- HfZrO4 in Cmmm, Gd on Zr's site, with the pure elements as reservoirs: HSE06 (remark: a lower state may be missing; a hybrid suits this metal reservoir poorly; the guest's 4f shell is frozen; not checked against measurements) formation energy (E_F = E_g/2) 1.29 eV, most stable charge state with the Fermi level at midgap -1 e, formation energy at the VBM for charge state +1 3.27 eV, formation energy at the VBM for charge state -1 3.95 eV
- gas-phase dissociative electron attachment e⁻ + La(tBu)Cl2 → LaCl2⁻ + tBu: ωB97M-V//ωB97X-D3(BJ) (remark: not checked against measurements) thermodynamic threshold (T = 0 K) 1.30 eV
- amorphous HfO2 film on amorphous Al2O3, O atom (bonded to 3 Hf at 2.06 to 2.22 Å; 1.7 Å from the defect's centre; 2.6 Å into the amorphous HfO2 from the interface) at an O vacancy (charge +2; 4.1 Å into the amorphous HfO2 from the interface) in a stack: r²SCAN ΔSCF on HSE06 geometries (remark: atoms' shifts narrowly missed their lab check; one small model of the interface) O 1s binding energy shift relative to the average inside the defect-free amorphous HfO2 0.88 eV
- monoclinic ZrO2 in P21/c, no. 14, point defect S_O, most stable geometry for each charge state: DD-r²SCAN (remark: not checked against measurements) V_rel (q = -1, E_F = VBM) 5.3 Å3, Ω_rel for q = -1 with E_F at the conduction-band minimum 5.0 Å3
- parallel bilayer of MoS2 with its upper layer shifted 1/6 of the cell's long diagonal from AbA AbA stacking, at -4% biaxial strain, sites lettered from the bottom, anions in capitals, AbA BcB is at 1/3: r²SCAN+rVV10 (remark: not checked against measurements) stacking energy relative to AbA BcB 36.53 meV per unit cell, vdW gap d_vdW (atomic plane to atomic plane) 3.478 Å, potential step ΔV (upper minus lower vacuum) -6.9 mV
- PtCoO2 in R-3m, no. 166, r2SCAN-relaxed structure: PBEsol Fermi velocity averaged over the Fermi surface 8.67 ×10⁵ m/s
- α-quartz SiO2, point defect Bi_Si, total magnetic moment 1 μB for q = 0 and 0 μB for q = -1: r2SCAN (remark: other motions may carry the capture; one vibration describes it poorly; such barriers missed their lab check, and real ones can be far lower) Marcus activation energy for electron capture by the defect in charge state 0 1.68 eV
- the gas-phase reaction WCl5 + Si(OH)(OSiH3)3 → W(OSi(OSiH3)3)Cl4 + HCl, second reactant: a molecular model of a lone silanol; surface modeled: silica: ωB97X-D3(BJ) entropy of the doublet transition state relative to the separated reactants at 298 K and 1 bar -217.4 J/(mol K), ZPVE term in the enthalpy barrier for the doublet channel with respect to infinitely separated reactants -7.1 kJ mol⁻¹